At the harmonic transition-state theory on rev-vdW-DF2 level, the H-transfer step from adsorbed CH3CH to the Rh(100) surface, CH3CH* → CH2CH* + H* (remark: this method missed its lab check on barriers) shows a log10 of the forward rate constant in s⁻¹ at 200 °C of 8.0, a log10 of the forward rate constant in s⁻¹ at 300 °C of 8.8, a log10 of the forward rate constant in s⁻¹ at 400 °C of 9.4 and a log10 of the reverse rate coefficient in s⁻¹ per surface site at 300 °C, for unit coverages of the reacting species of 5.6.
According to GGA-PBEsol, non-polar orthorhombic (Pbcn) ZrO2 with S on 6.25% of the anion sites (stress-free, Zr32O60S4 cell) (remark: not checked against measurements) has an energy relative to the polar orthorhombic Pca2_1 phase of 54.5 meV per formula unit.
At the r2SCAN meta-GGA level, Pt on Zr's site in monoclinic ZrO2 in P21/c (net spin 1 μB at charge -1 and 0 μB at charge -2, in a metastable form at charge -1) (remark: one charge is never the lowest (negative U); the carrier changes its orbital on the way; the host also self-traps holes; from an extrapolated curve; such barriers missed their lab check, and real ones can be far lower) shows a ΔE_b for hole capture, q = -2 (classical, from potential energy curves along the configuration coordinate) of 0.14 eV.
At the optB88-vdW//rev-vdW-DF2 level, the reaction Ru(CH3C(O)CHC(CH2)O)* → Ru* + CH3C(O)CHC(CH2)O* on Al/Ru-terminated RuAl(110) (remark: this method puts whole depositions too far uphill) shows a Δ_rE for separately adsorbed species of 0.21 eV.